Simulation summary

formula & system & method & remark & result \\
\hline
elementary step AlH$_{2}$(CH$_{3}$)* → AlH$_{2}$* + CH$_{3}$* on RuAl(110) with mixed Al/Ru termination & - & r²SCAN+rVV10//rev-vdW-DF2 & the same calculation in rev-vdW-DF2 missed its lab check; a bond is so stretched that an adsorbate may be little more than its pieces; the barrier may be far too high, as the path may not begin at the reactant's lowest pose; no saddle, as the path falls straight to the products; the slab's lower magnetic state isn't used & top of the proposed energy profile, referenced to the adsorbed reactant 1.32 eV \\
reaction Ni(CH2CHCH2)(Cp)* → Ni(CH2CHCH2)* + (Cp)* on Ni/Si-terminated NiSi(111) precovered with 1.7 CH2CHCH2 per nm² & A = 1.16 nm² & r²SCAN+rVV10//rev-vdW-DF2 & the same calculation in rev-vdW-DF2 missed its lab check on clean surfaces' barriers; no saddle, and the path may rise further & top of the proposed energy profile, referenced to the adsorbed reactant 0.26 eV; apparent barrier along the proposed path, referenced to the gas-phase reactant -1.77 eV \\
the reaction SiH2Cl2* → SiHCl2* + H* on Ru/Si-terminated CsCl-type RuSi(110) precovered with 16.5 Ru per nm² & 0.97 nm² cell & rev-vdW-DF2 & this method missed its lab check on clean surfaces' barriers; the program warned about an electronic state; an adsorbed state may be short-lived; it may split as it lands; the surface itself rearranges; no saddle was found on the path; further bonds break past the saddle & top of the proposed energy profile, referenced to the adsorbed reactant 0.11 eV \\
SiH$_{2}$I$_{2}$* → SiHI$_{2}$* + H* on Co-precovered, Si-terminated CoSi$_{2}$(111) (5.4 Co/nm²) & A = 1.12 nm² & RPBE//rev-vdW-DF2 & an adsorbed state may be short-lived; it may split as it lands; no saddle was found on the path; the top lies below the separated reactants or products & top of the proposed energy profile, referenced to the adsorbed reactant -0.05 eV \\
the reaction SiBrI* → SiBr* + I* on Mo/Si-terminated tetragonal MoSi2(110) & - & RPBE//rev-vdW-DF2 & no saddle, as the path falls straight to the products & top of the proposed energy profile, referenced to the adsorbed reactant 0.14 eV \\
reaction Ni(iPr-amd)2* → Ni(iPr-amd)* + iPr-amd* on Al/Ni-terminated NiAl(110) precovered with 0.6 iPr-amd per nm² & 1.64 nm² cell, iPr-amd: N,N'-diisopropylacetamidinate & rev-vdW-DF2 & this method missed its lab check on clean surfaces' barriers; the layer rearranges into a higher form than its reference, and a lower one may exist; the barrier may be far too high, as the path may not begin at the reactant's lowest pose; the barrier may be far too high, as the top wasn't joined to the reactant; no saddle, as the path falls straight to the products & top of the proposed energy profile, referenced to the adsorbed reactant 0.84 eV \\
loss of one O atom from adsorbed RuO$_{4}$ to the Ru(10$\bar{1}$5) surface, leaving RuO$_{3}$* and O*, at a NH precoverage of 8.9 per nm² & A = 1.35 nm² & rev-vdW-DF2 & this method missed its lab check on clean surfaces' barriers; the layer rearranges into a higher form than its reference, and a lower one may exist; no saddle, as the path falls straight to the products; further bonds break past the saddle & top of the proposed energy profile, referenced to the adsorbed reactant 0.23 eV; apparent barrier along the proposed path, referenced to the gas-phase reactant -4.22 eV \\
SiCl$_{4}$* → SiCl$_{3}$* + Cl* on F-precovered, Si-terminated Mo$_{3}$Si(110) (14.8 F/nm²) & A = 1.35 nm² & optB88-vdW//rev-vdW-DF2 & the same calculation in rev-vdW-DF2 missed its lab check on clean surfaces' barriers; the surface itself rearranges; the layer has a lower arrangement that the search missed; the barrier may be too high, as the path starts above the reactants' lowest state; the layer rearranges into a higher form than its reference, and a lower one may exist; may include a further rebuilding of the surface; no saddle was found on the path & top of the proposed energy profile, referenced to the adsorbed reactant 2.18 eV \\
*O$_{3}$ → *O$_{2}$ + *O on Ir(211) predosed with oxygen to 9.1 atoms nm⁻² & A = 1.09 nm² & r²SCAN+rVV10//rev-vdW-DF2 & the same calculation in rev-vdW-DF2 missed its lab check on clean surfaces' barriers; the layer rearranges into a higher form than its reference, and a lower one may exist; an adsorbed state may be short-lived; it may split as it lands; the layer has a lower arrangement that the search missed; the search may have missed a lower arrangement of the layer; no saddle, as the path falls straight to the products & top of the proposed energy profile, referenced to the adsorbed reactant 0.20 eV \\
decomposition of Si$_{3}$H$_{8}$* to SiH$_{3}$SiH$_{2}$* + SiH$_{3}$* on t-WSi$_{2}$(112) with Si termination and a precoverage of 12.9 O/nm² & A = 1.24 nm² & r²SCAN+rVV10//rev-vdW-DF2 & the same calculation in rev-vdW-DF2 missed its lab check on clean surfaces' barriers; the surface itself rearranges; it may split as it lands; the layer rearranges into a higher form than its reference, and a lower one may exist; may include a further rebuilding of the surface; a lower path may have been missed; no saddle, and the path may rise further & top of the proposed energy profile, referenced to the adsorbed reactant 2.95 eV \\
Al(C$_{2}$H$_{5}$)$_{2}$I* → Al(C$_{2}$H$_{5}$)$_{2}$* + I* on θ-CuAl$_{2}$(101) (Al/Cu-terminated) & - & RPBE//rev-vdW-DF2 & a bond is so stretched that an adsorbate may be little more than its pieces; no saddle was found on the path; the top lies below the separated reactants or products & top of the proposed energy profile, referenced to the adsorbed reactant -0.01 eV \\
reaction Al(acac)I2* → Al(acac)I* + I* on Al-terminated Ni2Al3(10-11) & acac: acetylacetonate & RPBE//rev-vdW-DF2 & no saddle, as the path falls straight to the products; the top lies below the separated reactants or products & top of the proposed energy profile, referenced to the adsorbed reactant -0.01 eV; apparent barrier along the proposed path, referenced to the gas-phase reactant -0.92 eV \\